DFT results

Task: estimate the PBEsol result for F substituting for O (next to 2 Mn and 1 W) in Mn2HfWO8 (Cmmm) (1 in 16) (remark: not the ground state).
Answer: net spin magnetization integrated over the cell 17 μ_B and maximum local spin moment 3.816 μ_B

Q: What does r2SCAN give for Mo substituting for Ti in beta-Al2TiO5 (Cmcm) (1 in 6)?
A: The net spin magnetization integrated over the cell is 2 μ_B.

Task: estimate the rVV10 result for a neutral V-on-Te antisite (site 1 of 4) in WMo2VTe8 (P-6m2) (36-atom cell) (remark: doubtful: the moment doesn't fit the electron count, so bands are partly filled on this k-mesh).
Answer: net spin magnetization integrated over the cell 2.375 μ_B and maximum local spin moment 0.943 μ_B

Task: estimate the AM05 result for a niobium-on-cadmium substitution in wurtzite CdSe (P6₃mc) (Nb doping level: 25%) (remark: doubtful: the moment doesn't fit the electron count, so bands are partly filled on this k-mesh).
Answer: net spin magnetization integrated over the cell 2.385 μ_B and maximum local spin moment 1.284 μ_B

Task: estimate the PBEsol result for a neutral Rb vacancy in Rb2KOCl (Cmcm) (30-atom cell).
Answer: net spin magnetization integrated over the cell 1 μ_B and maximum local spin moment 0.246 μ_B

Q: What does PBEsol give for the neutral bismuth vacancy in Cs₂AuBi (Cmcm) (32 atoms/cell) (remark: doubtful: the moment doesn't fit the electron count, so bands are partly filled on this k-mesh)?
A: The net spin magnetization integrated over the cell is 0.511 μ_B and the maximum local spin moment is 0.015 μ_B.

Q: What does PBEsol give for Zr substituting for Cd in wurtzite CdTe (P63mc) (1 in 18) (remark: doubtful: the moment doesn't fit the electron count, so bands are partly filled on this k-mesh)?
A: The net spin magnetization integrated over the cell is 1.75 μ_B and the maximum local spin moment is 0.944 μ_B.

Q: What does HSE12s give for a bromine-on-sulfur substitution (next to 2 Te and 1 Zr) in a sheet of ZrTeS₄ (1 of 48 replaced)?
A: The net spin magnetization integrated over the cell is 1 μ_B and the maximum local spin moment is 0.236 μ_B.

Q: What does HSE06 give for the neutral indium vacancy (site 2 of 4) in In₄Ga₂P₅As (Pm) (24 atoms/cell) (remark: doubtful)?
A: The net spin magnetization integrated over the cell is 0.500 μ_B and the maximum local spin moment is 0.073 μ_B.

Q: What does r2SCAN give for a hydrogen-on-oxygen substitution (5-fold site) in Ca₂ZrO₄ (Pbam) (1 of 16 replaced)?
A: The net spin magnetization integrated over the cell is 1 μ_B and the maximum local spin moment is 0.205 μ_B.

Task: estimate the WC result for a sulfur-on-chlorine substitution (site 2 of 3) in RbCl₃ (P1̄) (1 of 18 replaced).
Answer: net spin magnetization integrated over the cell 1 μ_B and maximum local spin moment 0.641 μ_B

Q: What does PBEsol give for the neutral aluminum vacancy (site 2 of 3) in GaAl₃N₄ (P1̄) (32 atoms/cell) (remark: doubtful: it relaxed to a cell whose proportions differ from the given one's by over 8%)?
A: The net spin magnetization integrated over the cell is 1.214 μ_B and the maximum local spin moment is 0.127 μ_B.

Q: What does r2SCAN give for Mn substituting for Ca in CaGe2O5 (Pbam) (1 in 4)?
A: The net spin magnetization integrated over the cell is 5 μ_B and the maximum local spin moment is 4.471 μ_B.

Q: What does HSE06 give for Rh substituting for Co in CoPt3 (Pm-3m) (1 in 8) (remark: doubtful)?
A: The net spin magnetization integrated over the cell is 25.8 μ_B.

Task: estimate the PBEsol result for a tantalum-on-iron substitution (site 2 of 2) in FeSi₂ (Cmce) (1 of 16 replaced).
Answer: net spin magnetization integrated over the cell 0.996 μ_B and maximum local spin moment 0.305 μ_B

Q: What does HISS give for the neutral gallium vacancy in In₃GaSe₄ (R3m) (32 atoms/cell) (remark: doubtful)?
A: The net spin magnetization integrated over the cell is 0.500 μ_B and the maximum local spin moment is 0.065 μ_B.

Q: What does r²SCAN+rVV10 give for an iron-on-silicon substitution in Cu₂SiS₃ (Cmc2₁) (1 of 6 replaced) (remark: doubtful: the moment doesn't fit the electron count, so bands are partly filled on this k-mesh)?
A: The net spin magnetization integrated over the cell is 4.148 μ_B and the maximum local spin moment is 3.422 μ_B.

Q: What does HSE06 give for a neutral Ti interstitial in Lu2TiO5 (P21/m) (32-atom cell) (remark: doubtful: the run may have ended in a false, metastable or unconverged electronic or spin state)?
A: The net spin magnetization integrated over the cell is 2 μ_B and the maximum local spin moment is 0.556 μ_B.

Task: estimate the mBEEF result for a neutral Li interstitial in GaAl6BN8 (F-43m) (32-atom cell) (remark: doubtful).
Answer: net spin magnetization integrated over the cell 0.111 μ_B and maximum local spin moment 0.032 μ_B

Q: What does PBEsol give for a neutral Sr-on-La antisite in SrLa2RuO6 (R-3) (30-atom cell)?
A: The net spin magnetization integrated over the cell is 7 μ_B and the maximum local spin moment is 1.505 μ_B.

Q: What does r2SCAN give for a mercury-on-gallium substitution (next to 4 As) in Ga₃Al₃P₄As₂ (P4̄m2) (1 of 12 replaced) (remark: doubtful)?
A: The net spin magnetization integrated over the cell is 0.333 μ_B and the maximum local spin moment is 0.042 μ_B.

Q: What does HSE06 give for a neutral Ar interstitial in CaMnGe2O7 (C2) (33-atom cell)?
A: The net spin magnetization integrated over the cell is 9 μ_B and the maximum local spin moment is 2.754 μ_B.

Q: What does vdW-DF2 give for a hafnium-on-antimony substitution in Rb₃SbF₆ (R3) (1 of 4 replaced) (remark: doubtful)?
A: The net spin magnetization integrated over the cell is 0.001 μ_B and the maximum local spin moment is 0.000 μ_B.

Task: estimate the r²SCAN+rVV10 result for the neutral zinc vacancy (site 2 of 3) in MgZn₆O₇ (Imm2) (28 atoms/cell).
Answer: net spin magnetization integrated over the cell 2 μ_B and maximum local spin moment 0.374 μ_B

Task: estimate the PBEsol result for a ruthenium-on-tin substitution in orthorhombic Cd₂SnO₄ (1 of 4 replaced).
Answer: net spin magnetization integrated over the cell 2.062 μ_B

Task: estimate the r2SCAN result for a selenium-on-chlorine substitution in Rb₂LiLuCl₆ (Fm3̄m) (Se doping level: 8.33%).
Answer: net spin magnetization integrated over the cell 1 μ_B

Q: What does HSE06 give for neutral interstitial lithium in Ni₄ZnO₈ (R3̄m) (26 atoms/cell) (remark: not the ground state)?
A: The net spin magnetization integrated over the cell is 5 μ_B and the maximum local spin moment is 1.714 μ_B.

Task: estimate the PBEsol result for Cl substituting for Se in Fr2PdSe2 (Immm) (1 in 14).
Answer: net spin magnetization integrated over the cell 0.994 μ_B and maximum local spin moment 0.206 μ_B

Task: estimate the BEEF-vdW result for the neutral selenium vacancy (site 3 of 5) in HfZr₄Se₁₀ (C2/m) (30 atoms/cell) (remark: doubtful: the moment doesn't fit the electron count, so bands are partly filled on this k-mesh).
Answer: net spin magnetization integrated over the cell 1.112 μ_B and maximum local spin moment 0.255 μ_B

Task: estimate the HSE06 result for a vanadium-on-manganese substitution in MnI₄ (P1̄) (1 of 6 replaced).
Answer: net spin magnetization integrated over the cell 16 μ_B and maximum local spin moment 4.044 μ_B

Q: What does r2SCAN give for a germanium-on-aluminum substitution in K₃AlO₃ (C2/m) (1 of 4 replaced)?
A: The net spin magnetization integrated over the cell is 1 μ_B and the maximum local spin moment is 0.132 μ_B.

Task: estimate the r2SCAN result for the neutral phosphorus vacancy (site 3 of 4) in InGa₆P₇ (P1) (28 atoms/cell) (remark: doubtful: the moment doesn't fit the electron count, so bands are partly filled on this k-mesh).
Answer: net spin magnetization integrated over the cell 0.667 μ_B and maximum local spin moment 0.133 μ_B